Calculated properties

PBEsol predicts that CdBaOPo in P6_3mc ((10-10) in-plane biaxial strain of +1.5%) (remark: doubtful) has an ε(0) of 15.
PBEsol predicts that GaYN2 in P3m1 (remark: doubtful) has an ε(0) of 14.
PBEsol predicts that Na2AgF3 in Immm has an ε(0) of 8.
r2SCAN gives SnCdK2S4 in I-4 (at 0.5 gigapascals) an ε(0) of 11.